| crystal | case | method | remark | work function with the adsorbate present [eV] |
|---|---|---|---|---|
| pristine molybdenum (110) substrate | reacted SiI4 (split into Si (on Mo) and 4 × I (on Mo)), θ = 0.89 nm⁻² | r2SCAN on r2SCAN+rVV10 geometries | other products may be lower | 4.12 |